First-principles data

Ba$_{5}$SrPbSnO$_{2}$ in P4/mmm
functional: PBE+D3
mixing energy relative to Sr$_{6}$PbSnO$_{2}$ and Ba$_{6}$PbSnO$_{2}$ in the P4/mmm structure: 6.964 meV per atom